First-principles data

Within r²SCANh, yttrium molybdate (Pba2) is found to have a calculated band gap Eg of 4.88 eV. Experiment gives Y2Mo3O12 (phase not stated) an optical gap of 4.1 eV (undoped, sol-gel sample, absorbs water, optical absorption).

TbBiO3 (R3c) was studied in HSE06 (remark: 4f moments left out), where its net spin moment equals 0.00 μ_B/atom.

MnNaAs (P4/nmm) was studied in r2SCAN, where its net spin moment equals 0.00 μ_B/atom.

Ag₂RbAsS₄ (I-42m) was studied in r²SCAN+rVV10, where its shear elastic modulus equals 10 GPa and its elastic modulus (E) equals 28 GPa.

Within r2SCAN, AlHf₂C MAX phase (P6₃/mmc) is found to have an intermediate-to-maximum principal plasma frequency ratio of 1, an α_sol (flat surface) of 49 %, a T_vis (daylight, 10 nm thick film) of 34 %, a −ε1/ε2 at 633 nm of 0.00, a reflectance (633 nm) of 47 % and a polarization contrast in reflectance at 633 nm of 11 points.

YScO2(O2) (C2/m) was studied in HSE06, where its calculated band gap Eg equals 5.28 eV.

Within r2SCAN, GaAcO₃ (Pm-3m) is found to have an electronic dielectric permittivity εel (r2SCAN meta-GGA) of 4.49.

Within Boltzmann equation in r²SCAN, VMgCuO₄ (Cmcm) is found to have an average frequency-normalised phonon linewidth at 300 K (Boltzmann transport, r2SCAN) of 12.71 %.

1T-germanium(IV) sulfide (temperature: 300, mass of: Ge, mass: 118.7) was studied in Boltzmann equation in r²SCAN+rVV10, with Ge's mass set to 118.7, where its directionally averaged κL at 300 K from the r2SCAN phonon BTE with one element's mass altered equals 7.70 W m-1 K-1, its lattice thermal conductivity along the most conductive direction at 300 K (BTE, r2SCAN, atomic mass of one element changed) equals 10.60 W m-1 K-1, its lattice thermal conductivity along the least conductive direction at 300 K (BTE, r2SCAN, one element's atomic mass modified) equals 1.89 W m-1 K-1, its κL,max/κL,min at 300 K (r²SCAN, BTE, mass of one element modified) equals 5.62, its orientationally averaged lattice thermal conductivity κl at 300 K with monoisotopic elements and mass substitution on one species (Peierls–Boltzmann equation, r2SCAN) equals 7.83 W m-1 K-1 and its average frequency-normalised phonon broadening at 300 K from Boltzmann transport in r2SCAN with a modified mass for one element equals 2.90 %.

Within r²SCAN+rVV10, ordered ZnSe₀.₂₅S₀.₇₅ (Pmm2) (temperature: 300) is found to have a κL along c at 300 K (r2SCAN-BTE) of 20.77 W m-1 K-1.

hexagonal lanthanum oxysulfide (P-3m1) was studied in r²SCAN, of the electrons alone, at long wavelengths, where its birefringence equals 0.016 and its refractive index equals 2.207. When it is measured, the refractive index is 2.21.

Within r²SCAN with the coupling to phonons, Al₂Ni₃Ti (P-3m1) (spin-orbit: if heavy) is found to have an electronic heat capacity coefficient calculated with r2SCAN, after any correction for spin-orbit interaction of 4.97 mJ/(mol K²).